DFT results

product complex of the gas-phase ligand exchange TiCpCl3 + Zn(C2H5)2 → Ti(C2H5)CpCl2 + Zn(C2H5)Cl, singlet state; ωB97X-D3(BJ); Zn–Cl distance (bond formed in the reaction): 2.17 Å; MBO(Zn–Cl) for the bond formed during the reaction: 0.89